Simulation summary

Compound & Space group & System & Method & Average lateral strain [%] \\
\hline
NaInO$_2$ (sodium indate) & R$\bar{3}$m & -1.6% uniaxial deformation along [1$\bar{1}$00] & HSE & 0.401 \\
Cd$_3$Dy & I4/mmm & -2.4% uniaxial deformation along [110] & GGA-PBEsol & 1.029 \\
Ir$_2$NiCuAl$_2$ & P4mm & -1.2% uniaxial deformation along [110] & r²SCAN & 0.344 \\
CoPt$_2$Cu$_2$ & P$\bar{3}$m1 & +2.4% uniaxial deformation along [0001] & GGA-PBEsol & -0.559 \\
TeO$_3$ (tellurium trioxide) & R$\bar{3}$c & -1.6% uniaxial deformation along [0001] & HSE & 0.727 \\
HfPtS$_3$Te & P3m1 & +3% uniaxial deformation along [0001] & r²SCAN+rVV10 & -0.203 \\
hexagonal zinc(II) selenide & - & +1.5% uniaxial deformation along [11$\bar{2}$0] & HSE & -0.432 \\
Sc$_2$Cu$_2$Ga & P4/mbm & +1.2% uniaxial deformation along [110] & r²SCAN & -0.397 \\
A-type yttria & P$\bar{3}$m1 & -2.4% uniaxial deformation along [1$\bar{1}$00] & HSE & 1.150 \\
MoRh3Al2 & P4/mmm & +1.5% uniaxial strain along [001] & r²SCAN & -0.470 \\
HfTi3N2 & P4mm & +1.5% uniaxial strain along [001] & r²SCAN & -0.377 \\
Ta$_2$VSnSe$_8$ & P3m1 & -2% uniaxial deformation along [11$\bar{2}$0] & r²SCAN+rVV10 & 0.541 \\